Formula; Case; Method; Remark; Domain wall width 2ξ from a tanh fit [Å]
R3c LiTaO3 with a 180° domain wall on (11-20); Y wall, -1% biaxial strain perpendicular to the polar axis; DFT (r2SCAN); -; 2.8
R3c LiNbO3 with a 180° domain wall on (11-20); Y wall, +1% biaxial strain perpendicular to the polar axis; r2SCAN+rVV10; -; 2.6
180° domain wall on the (110) plane in tetragonal PbTiO3; biaxially strained by +1% in the plane perpendicular to the polarization; DFT (PBEsol); the same calculation in r2SCAN+rVV10 missed its lab check; 2.8
180° domain wall on the (100) plane in tetragonal BaTiO3; biaxially strained by -2% in the plane perpendicular to the polarization; DFT (r2SCAN); the same calculation in r2SCAN+rVV10 missed its lab check; 2.2